formula, space group, functional, volume [Å³ per atom]
VNi5, #12, r²SCAN, 10.7